Computed values

crystal & symmetry & case & functional & remark & result \\
\hline
SiH$_{2}$CH$_{3}$* -> SiHCH$_{3}$* + H* on δ-Ni$_{2}$Si(100) with Ni termination, in the b < a < c setting & - & - & optB88-vdW//rev-vdW-DF2 & the same calculation in rev-vdW-DF2 missed its lab check; the top lies below the separated reactants or products & activation barrier from the adsorbed reactant 0.38 eV \\
CH$_{3}$C(C)CHC(CH$_{3}$)CH$_{2}$O(a) → CH$_{3}$C(C)CHC(CH$_{3}$)CHO(a) + H(a) on the Ru(0001) facet & - & - & harmonic transition-state theory on optB88-vdW//rev-vdW-DF2 & the same calculation in rev-vdW-DF2 missed its lab check on barriers & log10 of the forward rate constant in s⁻¹ (200 °C) 7.1; log10 of the forward rate constant in s⁻¹ (300 °C) 8.2; log10 of the forward rate constant in s⁻¹ (400 °C) 9.0; log10 of the backward rate constant in s⁻¹ (300 °C, per site at unit coverages) 4.3 \\
α-cristobalite SiO$_{2}$(101) surface with 4.9 NH$_{2}$ groups per nm² & - & surface O atom (bonded to 2 Si; 1.9 Å below the surface's top heavy atom; one of 20 alike) & r²SCAN on r²SCAN+rVV10 geometries & one of several forms of this termination; the surface is metastable, as it has a lower form & Bader charge of O (ground state) -1.63 e; Bader charge of O (with the core hole, counting its charge) -0.91 e; range of the initial-state O 1s shifts over the like atoms (highest less lowest) 0.10 eV \\
cobalt silicide CoSi$_{2}$ & Fm$\bar{3}$m & 0.2 atomic percent excess silicon & RPBE + dilute-defect thermodynamics & the same calculation in r2SCAN missed its lab check on diffusion in compounds & effective activation energy at 300 °C of diffusion by the Co vacancy, formation plus migration 2.70 eV; effective activation energy at 300 °C of diffusion by the Si vacancy, formation plus migration 3.87 eV; effective activation energy at 300 °C of diffusion by the Si antisite-vacancy pair, formation plus migration 2.30 eV; effective activation energy at 300 °C of diffusion by the divacancy, formation plus migration 3.43 eV; effective activation energy at 300 °C of diffusion by the Co interstitial, formation plus migration 3.27 eV; effective activation energy at 300 °C of diffusion by the Si interstitial, formation plus migration 3.67 eV \\
polar o-Hf$_{0.5}$Zr$_{0.5}$O$_{2}$ (Pca2_1) with a cation sublattice that is 12.5% Nb and 3.12% vacant, the vacancies compensating the Nb & - & zero stress, single Zr$_{14}$Hf$_{13}$Nb$_{4}$O$_{64}$ SQS, single domain, axis 1 ∥ long axis, axis 3 ∥ P (fluorite reference) & DFT-r2SCAN & not checked against measurements & piezoelectric constant e33 -1.74 C/m²; piezoelectric constant e31 -3.17 C/m²; piezoelectric constant e32 -2.40 C/m²; piezoelectric constant e15 -0.43 C/m²; piezoelectric constant e24 0.49 C/m² \\
gaseous V(O)H & - & name: hydridooxovanadium & ωB97M-V//ωB97X-D3(BJ) & the singlet is spin-contaminated, so the true gap is probably about twice this & electronic energy of the singlet relative to the triplet 0.40 eV \\
the gas-phase reaction SiI3N(CH3)2 → SiI2N(CH3)2 + I & - & - & RPBE//PBE0-D3(BJ) & - & reaction enthalpy at 298 K 229.6 kJ/mol \\
a single W adatom on Si(100)-(2×1), with one NH2 and one H on each dimer, and every NH2 on the same side of the row & - & including any reaction with the surface & DFT-PBEsol & the same calculation in r2SCAN+rVV10 missed its lab check; an atom lies within the surface; it reacts with the surface, and a lower structure may well be missing & binding energy against the free atom (positive if bound) 5.80 eV \\
InGaZnO$_{4}$ (amorphous) & - & O atom (bonded to 1 In, 1 Ga and 2 Zn; 3.78 Å from the defect) at an O vacancy (charge +2; the missing O was bonded to 1 In, 1 Ga and 2 Zn; nearest metals Ga at 2.0 Å, Zn at 2.1 Å, Zn at 2.2 Å, In at 2.4 Å and Ga at 3.5 Å) & LAK on r²SCAN geometries & such values missed their lab check; a learned potential made the glass; the sign means little, as η is near 1 & quadrupole coupling C_Q of ¹⁷O -2.24 MHz \\
HfCp2Cl2 adsorbed on amorphous Si3N4 with 4.3 NH2 and 4.3 NH per nm² & - & non-dissociative adsorption, θ = 0.86 nm⁻² & RPBE-D3//r²SCAN+rVV10 & not checked against measurements; one small patch, and a learned potential made the glass; the surface is metastable, as it has a lower form & adsorption energy (negative if bound) -0.98 eV \\
Br-covered Al(110) at a coverage of 8.9 Br atoms/nm², starting from the clean surface & - & reaction 1/2 Br2(g) → Br(surface), simulation cell with a 0.90 nm² cross-section parallel to the surface & rev-vdW-DF2//r²SCAN+rVV10 & r2SCAN+rVV10 missed its lab check; a rebuilt layer, which a real surface needn't reach & mean reaction energy (from zero up to this coverage) -1.89 eV; mean reaction energy (from 6.7 per nm² up to this coverage) -1.70 eV \\
hydrogen interstitial defect in amorphous In-Ga-Zn oxide of metal composition In:Ga:Zn = 1:1:4 & - & 3-site average, local environment 1 In + 1 Zn & DFT-HSE06 & a learned potential made the glass; not checked against measurements; in r2SCAN it would probably ionise first at some sites & lowest single-hop barrier (charge -1, H moves among the metals) 0.91 eV \\